Simulation summary

With MACE-MPA-0 (machine-learned potential), we obtain for Nb₂Mn₃Si (R-3m, #166) (remark: without LO-TO splitting) a highest zone-center phonon of 321 cm-1. With hybrid DFT (HSE06), we obtain for Mo₂GaC MAX phase (uniaxial ε_[1-100] = +2%, ε_⊥ = 0) (remark: without LO-TO splitting) a highest zone-center phonon of 629 cm-1. With PET-OMAD-S+D3(BJ) (machine-learned potential), we obtain for Cs₂SnCl₂I₂ (I4/mmm, #139) ((100) in-plane biaxial strain of +1.6%) (remark: without LO-TO splitting) a highest zone-center phonon of 119 cm-1. Calculations on CsCuSe (Cmcm, #63) (uniaxial strain ε = -1.2% along [100]) with MACE-MPA-0+D3(BJ) (machine-learned potential) (remark: without LO-TO splitting) yield a highest zone-center phonon of 324 cm-1. With hybrid DFT (HSE06), we obtain for MoPt₃ (Pmmn, #59) (remark: without LO-TO splitting) a highest zone-center phonon of 193 cm-1. With DFT (PBEsol), we obtain for MgZnSSe (P6₃mc, #186) (remark: without LO-TO splitting) a highest zone-center phonon of 357 cm-1. Calculations on Rb₃BrI₂ (P-3m1, #164) with BLYP (remark: without LO-TO splitting) yield a highest zone-center phonon of 94 cm-1. Calculations on SnPbGe₄ (Imm2, #44) with DFT (PBEsol) (remark: without LO-TO splitting) yield a highest zone-center phonon of 268 cm-1. Calculations on Na3Ag2AuF6 (C2/m) (-1.6% biaxial strain in the (001) plane) with DFT (r2SCAN) (remark: without LO-TO splitting) yield a highest zone-center phonon of 516 cm-1. With hybrid DFT (HSE06), we obtain for Ag₂TlPO₄ (I-42m, #121) (remark: without LO-TO splitting) a highest zone-center phonon of 979 cm-1. With DFT (LDA), we obtain for AlB₃P₂Sb₂ (Cmm2, #35) (pressurized to 3 GPa) (remark: without LO-TO splitting) a highest zone-center phonon of 651 cm-1. With SevenNet-0 (machine-learned potential), we obtain for Mg₃Zn₂Ag₃ (P-62m, #189) (remark: without LO-TO splitting) a highest zone-center phonon of 236 cm-1.